First-principles data

Crystal  Method  Remark  Transition-state enthalpy at 298 K (relative to the separated reactants, singlet path, step 1 of 2) [kJ/mol]
the gas-phase ligand exchange B(CH2CH3)(CH3)2 + Zn(C2H5)2 → B(CH2CH3)2(CH3) + Zn(C2H5)(CH3)  ωB97M-V//ωB97X-D3(BJ)  not checked against measurements  13.1